tetragonal Ti4PdAu in P4/mmm, no. 123 by r²SCAN => principal EFG component V_zz at the Pd site -7.34 ×10²¹ V/m², quadrupole asymmetry parameter for palladium 0.00, magnitude of C_Q(Pd) 117 MHz, highest-frequency Pd NQR line 35.2 MHz